r²SCAN+rVV10 predicts that Co2PtSe6 (#12) has an electronic DOS at the Fermi energy of 0.50 per eV per atom. DFT-r2SCAN predicts that Ti3Te (I-4) has an average Bader volume of Ti of 14.8 Å3 and an average Bader volume of Te of 29.2 Å3. r²SCAN+rVV10 shifted to the HSE06 gap predicts that Rb3CeAc2S6 (#12) has a direct absorption onset at α = 1 μm⁻¹ of 3.27 eV, a computed optical absorption onset relative to Eg of 0.03 eV, a direct absorption onset at α = 10 μm⁻¹ of 5.43 eV, a 589 nm absorption coefficient due to k-conserving transitions of 0.00 per μm and a photovoltaic efficiency limit of a 0.5 μm film from direct optical transitions of 1.1 %. DFT-r2SCAN gives Eu3Ir4Ge4 (#217) a formation enthalpy of -0.76 eV atom⁻¹.